We ran DFT-r2SCAN on an O vacancy with added H near the interface of Si4O5N2 on Si(001) (4.7 Å into the amorphous Si4O5N2 from interface 1) (remark: one site in one model; not checked against measurements) and found that its E_b (>0 bound) vs. interstitial H at 4.3 Å in a-Si₄O₅N₂, E_F at Si mid-gap is 2.07 eV and its H binding energy (positive if bound) relative to interstitial H 4.3 Å into amorphous Si₄O₅N₂, Fermi level at the CBM of Si is 1.69 eV.
When the carbon-titanium pair (C(O)–Ti(Ga)) in beta-gallium(III) oxide (charge 0, spin 1/2, on the Ga site with 6 O at a mean 2.00 Å and the O site with 3 Ga at a mean 1.87 Å, about Cs symmetry, nucleus: O with 2 Ga at 1.85 to 2.00 Å and 1 Ti at 1.92 Å, 2.89 Å from the atom with the most spin, mean of 2 alike) is calculated with DD-PBE0 on HSE06 geometries (remark: this charge is never the stable one), the ¹⁷O hyperfine coupling (A_xx + A_yy + A_zz)/3 is -1.47 MHz, the anisotropic ¹⁷O hyperfine coupling constant b (A∥ = a + 2b) is -3.43 MHz and the spin-up minus spin-down electron count in the atom's Voronoi cell is 0.019 electrons.
When oxygen transfer from adsorbed HCO to the Si-terminated HfSi(210) surface (b < c < a setting) to form adsorbed CH is calculated with r²SCAN+rVV10//rev-vdW-DF2 (remark: not checked against measurements), the ΔE_rxn (species adsorbed separately) is -1.71 eV.
We ran r²SCAN on HSE06 geometries on the aluminum-vacancy pair (Al(C)–V(C)) in C (carbon) in #227 (charge 0, spin 1/2, about Cs symmetry, nucleus: Al with 6 C at 1.98 to 2.06 Å, part of the defect, 2.06 Å from the atom with the most spin) and found that its quadrupole coupling constant C_Q(²⁷Al) is 2.25 MHz and its spin-up minus spin-down electron count in the atom's Voronoi cell is 0.020 electrons.
When the band of the O-H stretch of hydrogen-bonded OH bonded to Al, Ga and In (one mode per cell) at the reacting site after the step O-H* + O-AlMe2* → (O)2AlMe* + CH4 (earlier: AlMe3 monomer binds at O-H and loses Me as CH4) on amorphous InGaZnO₄ with 6.9 OH/nm² (1.2 nm² cell) is calculated with r²SCAN+rVV10 (remark: one small patch, and a learned potential made the glass; the product may have lower forms), the average length of the stretching bonds is 0.994 Å and the H···O H-bond distance is 1.70 Å.
When subsurface F_i in Cu(111) (the most weakly bound atom of an adsorbed layer of 5.9 F atoms/nm² (3 per cell), with the others left on the surface, most stable site 2.15 to 4.3 Å deep) is calculated with BEEF-vdW on rescaled rev-vdW-DF2 geometries (remark: the same calculation in rev-vdW-DF2 missed its lab check on pure metals; a host atom moved far off its site; metastable, as a structure with a displaced host atom lies lower), the energy relative to the F adatom is 2.49 eV.
We ran PBEsol ΔSCF on r²SCAN geometries on the chlorine-nitrogen pair (Cl(Se)–N(Se)) in zinc-blende ZnSe in #216 (charge 0, atom: Cl with 4 Zn at 2.52 to 3.16 Å, part of the defect) (remark: such values missed their lab check, which had only other elements) and found that its Cl 2p core-level binding energy shift relative to substitutional Cl on the Se site in charge state +1 is -0.40 eV.
We ran RPBE on r²SCAN geometries on interstitial Zn in VN in P-6m2 (remark: not checked against measurements; a structure wasn't relaxed in its final electronic state) and found that its dissolution energy of Zn, referenced to bulk Zn is 9.60 eV.
We ran DFT-r2SCAN on a Ga atom (bonded to 5 O; 3.15 Å from the defect) at an O vacancy with one H 2.4 Å away (charge -1; as H on metal; the missing O was bonded to 3 Ga; the metals nearest to the vacant site are Ga at 1.4 Å, Zn at 2.0 Å, Ga at 2.3 Å, Zn at 3.0 Å and Ga at 3.2 Å) in amorphous InGaZnO_x (In/Ga/Zn molar ratio 1/2/1) (remark: not checked against measurements; a learned potential made the glass; metals trap two of the electrons, and in HSE06 such forms are almost never as stable as charge +1; without the cell's charged background, about 0.2 eV higher per unit of positive charge; with the core hole its sign may differ) and found that its initial-state contribution to the Ga 1s binding energy shift from the average over Ga atoms in the defect-free film is -0.30 eV and its Ga 1s binding energy shift in the initial-state approximation, relative to the same atom without the defect is -0.10 eV.
When an O atom (neighbours Zn at 1.89 Å (which has 4 O), Zn at 1.91 Å (4 O), Zn at 2.00 Å (3 O), Zn at 2.04 Å (4 O); 3.69 Å from the defect) at an O vacancy holding one H (charge -1; as H on metal; the missing O was bonded to 1 Ga and 3 Zn; nearest metals Ga at 1.8 Å, Zn at 2.1 Å, Zn at 2.2 Å, Zn at 2.8 Å and Zn at 3.2 Å) in amorphous Ga-Zn-O with Ga:Zn = 1:2 is calculated with DFT-r2SCAN (remark: such values missed their lab check; a learned potential made the glass; metals trap two of the electrons, and in HSE06 such forms are almost never as stable as charge +1; the sign means little, as η is near 1), the ¹⁷O C_Q is -2.05 MHz and the η_Q is 0.95.
We ran DFT-r2SCAN on sulfur interstitial migration in CoSi (cobalt monosilicide) in #198 (at the highest saddle for diffusion in three dimensions, S next to 3 Co and 3 Si) (remark: rough, from a coarse k-mesh) and found that its V_rel is 22.1 Å^3.
We ran optB88-vdW//rev-vdW-DF2 on AlH₃(N(CH₃)₃) adsorbed on the (110) surface of molybdenum precovered with 8.0 Cl per nm² (1.12 nm² cell) (remark: the same calculation in rev-vdW-DF2 missed its lab check on clean surfaces; the layer rearranges into a higher form than its reference, and a lower one may exist; it may split as it lands; an adsorbed state may be short-lived) and found that its coverage-induced change in adsorption energy from the clean surface (positive if weaker) is 1.68 eV.
We ran HSE06-D3(BJ)//r²SCAN+rVV10 on the reaction O-H* + CoCp2 → O-Co(C5H5)* + CpH (first ligand exchange) on m-HfO₂(1̄11) surface with mixed hydroxylation, 2.3 bridging and 2.3 terminal OH per nm² (1.31 nm² cell) (remark: not checked against measurements) and found that its pre-reaction adsorption energy, negative when bound is -1.03 eV, its reaction energy ΔE, separated reactants → separated products, at the most favorable site found is -0.17 eV and its reaction energy excluding product desorption (separated reactants to adsorbed products) is -0.15 eV.
We ran RPBE//r²SCAN+rVV10 on the reaction O-H* + ZnMe2 → O-ZnMe* + CH4 (first ligand exchange) on hydroxylated α-phase Al₂O₃(0001) at 15.3 bridging OH per nm² (1.37 nm² cell) (remark: r2SCAN+rVV10 missed its lab check on barriers) and found that its E_a (from the adsorbed state) is 0.83 eV, its transition-state energy relative to the separated reactants is 1.18 eV, its reverse activation energy relative to the adsorbed products is 1.87 eV and its overall barrier for reaction and desorption, taken as the largest uphill energy difference from any earlier to any later state is 1.18 eV.
We ran r²SCAN+rVV10 on zinc-blende-type Zn₀.₆₇Mg₀.₃₃O alloyed with Ga, with cation-site fractions of 8.33% Ga and 4.17% compensating vacancies (stress-free, one quasi-random Zn26Mg16Ga4O48 cell) and found that its average volume per cation is 23.37 Å^3.
When a surface O atom (bonded to 2 H and Ta; donating an H bond to O; 2.3 Å below the adsorbate-free surface's top heavy atom) beside the adsorbed product of the step O-H* + O-TaCl4* → (O)2TaCl3* + HCl (earlier: TaCl5 binds at O-H and loses Cl as HCl) on amorphous Ta₂O₅ with 4.7 OH groups/nm² (coverage 0.79 per nm²) is calculated with r²SCAN+rVV10 (remark: one small patch, and a learned potential made the glass; the surface is metastable, as it has a lower form; the product may have lower forms), the minimum bond distance r_min(O–H) is 0.97 Å, the maximum bond distance r_max(O–H) is 0.98 Å, the d(O–Ta) is 2.32 Å and the H···acceptor distance of the hydrogen bond donated to O is 2.15 Å.